Calculated properties

With r²SCAN+U, we obtain for Mn2TiO6 in P-31m an average linear thermal expansivity at room temperature from a full QHA calculation with r2SCAN+U of 6.3 10⁻⁶/K, a fraction of the positive contribution to thermal expansion canceled by modes with negative Grüneisen parameters at room temperature (r2SCAN+U) of 0.00 % and a ratio of lattice thermal conductivity to linear thermal expansion coefficient at room temperature (r2SCAN+U) of 2.62 MW/m. When CaMnO3 (Pnma) is measured, the linear thermal expansion coefficient is 13.6 10⁻⁶/K (orthorhombic perovskite, powder, 298 to 973 K, in air, average from cube root of cell volume, high-temperature XRD). Calculations on calcium manganate in Pnma with r²SCAN+U yield an average linear thermal expansivity at room temperature from a full QHA calculation with r2SCAN+U of 8.7 10⁻⁶/K and a fraction of the positive contribution to thermal expansion canceled by modes with negative Grüneisen parameters at room temperature (r2SCAN+U) of 0.00 %. Experiment gives MnAl2O4 (Fd-3m) a linear thermal expansion coefficient of 8 10⁻⁶/K (273 to 973 K). Calculations on MnAl2O4 spinel in Fd-3m with r²SCAN+U yield an average linear thermal expansivity at room temperature from a full QHA calculation with r2SCAN+U of 5.8 10⁻⁶/K and a fraction of the positive contribution to thermal expansion canceled by modes with negative Grüneisen parameters at room temperature (r2SCAN+U) of 4 %. Calculations on LaTiSbO6 in P6_322 with r²SCAN+U yield an average linear thermal expansivity at room temperature from a full QHA calculation with r2SCAN+U of 4.6 10⁻⁶/K, a fraction of the positive contribution to thermal expansion canceled by modes with negative Grüneisen parameters at room temperature (r2SCAN+U) of 5 % and a ratio of lattice thermal conductivity to linear thermal expansion coefficient at room temperature (r2SCAN+U) of 1.55 MW/m.